AgLaP2Se6 monolayer, CuInP2S6 structure type, whole-cell coherent switching, frozen lattice by r2SCAN+rVV10 (remark: not checked against measurements) → switching barrier 110.17 meV per 10-atom cell